Calculated properties

formula & space group & method & G$_H$ [GPa] & Hill-averaged Young's modulus [GPa] & Γ-point frequency of the computational cell's topmost phonon branch [cm-1] & VRH Poisson's ratio \\
\hline
ZrMg$_4$GeO$_8$ & I-4 & rigid-ion Morse (force field) & 12.06 & 33.74 & 886.7 & 0.398 \\